Calculated properties

triclinic In₃Ga₃AlAs₇ (space group P1), As_In⁰ center (site 2 of 3), supercell size: 28 atoms, reference: pure elements by DFT (r2SCAN) → E_f 2.04 eV
orthorhombic Cu₂ZnSnS₄ (space group Pmn2₁), As_S center (site 3 of 3), 1/16 substitution by DFT (r2SCAN) → unit-cell edge length a 7.645 Å, b-axis length 6.618 Å, unit-cell edge length c 6.328 Å, ⟨d⟩ from the doped site to its 4 NNs 2.400 Å, ΔV/V (per-atom volumes) 0.924 %
Sc₅Pd₄Al, thin film exposing the (101) face, film thickness ~10 Å, {510}-oriented with respect to the parent cubic axes by r²SCAN-L → WF 3.72 eV
cubic Ca₃FeO (space group Pm3̄m) by r²SCAN-L → net magnetic moment μ 0.41 μ_B/atom
monoclinic La₂ScAlO₆ (space group P2₁/c) by DFT (r2SCAN) → unit-cell edge length a 5.555 Å, b-axis length 5.548 Å, unit-cell edge length c 9.593 Å
Co₂Ge₃, thin film exposing the (010) face, about 10 Å thick, with aluminum in place of the outermost germanium by DFT (PBEsol) → WF 4.52 eV
zircon-type YVO₄, H_O center, 1/24 substitution by hybrid DFT (HSE06) (remark: doubtful: it includes the strain energy of another functional's geometry) → substitution energy 4.28 eV
Zn3SSeTe (space group Imm2), (100) surface, 8.1 Å film by hybrid DFT (HSE06) → surface energy σ 0.30 J/m²
tetragonal MgIn₈(001) slab (space group I4/mmm), film thickness 7.3 Å by DFT (r2SCAN) → mean distance to the closest neighbouring atom 3.151 Å, geometric slab thickness excluding atomic radii 5.024 Å, shortest interatomic distance 3.117 Å
rhombohedral CaCu₂Al(112̄0) slab (space group R3̄m), film thickness 12.6 Å by vdW-DF-C09 → WF 3.71 eV
cubic MgLaCuZn (space group F4̄3m) by DFT (r2SCAN) → DOS within ~0.4 eV of EF 0.530 states/eV per atom
monoclinic TeAsI (space group C2/m), Se_As center, 1/12 substitution by HSE06+D3(BJ) (remark: doubtful) → substitution energy 1.12 eV
tetragonal Mn₃Co(100) slab (space group I4/mmm), film thickness 3.5 Å by hybrid DFT (HSE06) → net magnetic moment μ 3.60 μ_B/atom
rocksalt CrN(001) slab (space group Fm3̄m), film thickness 6.1 Å by PET-OMat-S (machine-learned potential) (remark: not the ground state) → surface energy σ 0.80 J/m²
orthorhombic TiSiC₂ (space group Pmc2₁), substitutional vanadium impurity at the titanium site, 1/8 substitution by hybrid DFT (HSE06) (remark: doubtful: it includes the strain energy of another functional's geometry) → substitution energy 1.45 eV
tetragonal NiIn₂Te₄ (space group I4̄), I_Te center, 1/20 substitution by hybrid DFT (HSE06) → substitution energy -5.94 eV
tetragonal PtAgCu₂ (space group I4/mmm) by r²SCAN+SOC (remark: doubtful: it includes the strain energy of another functional's geometry) → ΔHf -0.04 eV/atom
monoclinic LiTlHgTe₂(001) slab (space group C2/m), film thickness 9.1 Å by HISS → VBM depth below vacuum 5.35 eV
monoclinic ScZr₂Au₆(010) slab (space group C2/m), film thickness 15.3 Å by DFT (r2SCAN) → WF 4.45 eV
tetragonal La₂AgCu₃Al₄ (space group P4̄m2), Au_Ag center, 1/4 substitution by PET-OMat-S (machine-learned potential) → substitution energy -0.98 eV
Sc3NiAl3Si2, (10-10) film, about 11 Å thick (on the ordered crystal's own axes), with Mg for the outermost Sc by WC → WF 3.64 eV
orthorhombic Rh₅PtAl₆ (space group Cmmm), V_Al⁰ center (next to 6 Al, 2 Pt and 6 Rh), supercell size: 36 atoms, reference: pure elements by DFT-LDA (remark: doubtful: it includes the strain energy of another functional's geometry) → E_f 2.52 eV
tetragonal Hf₅Fe₄Al(110) slab (space group P4/mmm), film thickness 8.8 Å by DFT (r2SCAN) → calculated energy band gap 0.00 eV
tetragonal FeCo₃Ga₂ (space group P4/mmm) by PBEsol+SOC → DOS within ~0.2 eV of EF 0.480 states/eV per atom, highest spin moment of any atom 2.804 Bohr magnetons, maximum on-site orbital magnetic moment (absolute value) 0.051 Bohr magnetons
tetragonal Ga₄AsP₂Bi (space group P4̄2m) by HSEsol → Ga₄As₃Bi–Ga₄P₃Bi mixing energy (P4̄3m endmembers as reference) 2.771 meV/atom
trigonal Cd₃Hg₂ZnS₆ (space group P3m1) by DFT (r2SCAN) → unit-cell edge length a 4.105 Å, unit-cell edge length c 20.24 Å
Zr3RuLiZn (space group I4/mmm) by mBEEF → DOS within ~0.4 eV of EF 0.702 states/eV per atom, Zr₃RuZn₂–Zr₃RuLi₂ mixing energy (P4/mmm endmembers as reference) -37.62 meV/atom
trigonal IrCo₄Ni₃(112̄0) slab (space group P3m1), film thickness 6.3 Å by DFT (PBEsol) → net magnetic moment μ 1.12 μ_B/atom
tetragonal Sr₂BiF₂ (space group I4/mmm), V_Bi⁰ center, cell size N_atoms = 25 by DFT (r2SCAN) → average outward displacement of the defect's nearest neighbors -0.039 Å, maximum displacement of a host atom from its unrelaxed position 0.174 Å
monoclinic Ca₅As₄P₄ (space group C2/m) by DFT-LDA → polycrystalline transverse sound velocity 3.338 km/s, Debye temperature (elastic) 388.7 K
tetragonal Ca₂InGaN₂ (space group P4mm), Sn_Ga center, 1/4 substitution by hybrid DFT (HSE06) (remark: doubtful) → DOS within ~0.4 eV of EF 0.082 states/eV per atom
tetragonal Nb₃Ru₄Cu(100) slab (space group I4/mmm), film thickness 6.6 Å by HISS → DOS within ~0.2 eV of EF 0.603 states/eV per atom